DFT results

formula	functional	E_rel (start = 0) [eV]
Si: the Si(001) surface with 1 Cl, 3 Ge and 2 Si added, structure 83a1b3	PBEsol	-0.57